Calculated properties

According to r²SCAN+rVV10, alpha-NiS in P63/mmc, no. 194 has a cohesive energy (E_c) of 4.50 eV/atom. In experiments on NiS (millerite, R3m), the cohesive energy is 4.12 eV per atom.
At the AFQMC level, zinc-blende AlP (single point on the r2SCAN geometry) shows a cohesive energy (E_c) of 4.32 eV/atom. Experiment gives it a cohesive energy of 4.26 eV per atom.
According to r²SCAN, trigonal PdTe2 in P-3m1, no. 164 has a cohesive energy (E_c) of 3.21 eV/atom.
At the r²SCAN+rVV10 level, Cs2CrO4 in Pnma shows a cohesive energy (E_c) of 4.60 eV/atom.
At the RPA level, Mn5Si3-type Zr5Si3 in P63/mcm, no. 193 (single point on the r2SCAN geometry) shows a cohesive energy (E_c) of 6.22 eV/atom.
According to r²SCAN, orthorhombic Ag2GeS3 in Cmc21, no. 36 has a cohesive energy (E_c) of 3.36 eV/atom.
According to r²SCAN+rVV10, tetragonal Na2Ti2Sb2O in I4/mmm, no. 139 has a cohesive energy (E_c) of 4.20 eV/atom.
At the r²SCAN level, rock-salt KCl shows a cohesive energy (E_c) of 3.30 eV/atom. Measurements on KCl (Fm-3m) find a cohesive energy of 3.35 eV per atom (NaCl structure).
At the r²SCAN+rVV10 level, hexagonal Sc5Ge3 in P63/mcm, no. 193 shows a cohesive energy (E_c) of 5.10 eV/atom.
According to r²SCAN, skutterudite CoAs3 has a cohesive energy (E_c) of 3.62 eV/atom.
At the r²SCAN+rVV10 level, orthorhombic Cr3B4 in Immm, no. 71 shows a cohesive energy (E_c) of 5.60 eV/atom.
According to r²SCAN+rVV10, rhombohedral CrF3 in R-3c, no. 167 has a cohesive energy (E_c) of 4.73 eV/atom. Experimentally, it has a cohesive energy of 4.35 eV per atom (heats of formation).
According to RPA, ottemannite Sn2S3 in Pnma (on the r2SCAN+rVV10 structure) has a cohesive energy (E_c) of 3.50 eV/atom.
According to r²SCAN+rVV10, monoclinic Cs2CO3 in P21/c, no. 14 (remark: it relaxed far from the starting structure) has a cohesive energy (E_c) of 4.91 eV/atom.
At the r²SCAN level, eitelite Na2Mg(CO3)2 shows a cohesive energy (E_c) of 5.32 eV/atom.
According to r²SCAN, ZrSi2 in Cmcm has a cohesive energy (E_c) of 5.66 eV/atom.